An Al_Sn center in tetragonal rutile SnO2 (charge 0, spin 1/2, about C2v symmetry, nucleus: Sn with 6 O at 2.06 to 2.09 Å, 4.14 Å from the atom with the most spin, mean of 4 alike) was studied in DFT-HSE06 (remark: the isotropic part lacks core polarization), where its smallest-magnitude principal value of the ¹¹⁹Sn hyperfine tensor equals 10.9 MHz, its intermediate-magnitude principal value of the ¹¹⁹Sn hyperfine tensor equals 11.8 MHz and its principal ¹¹⁹Sn hyperfine coupling constant of largest magnitude equals 12.3 MHz.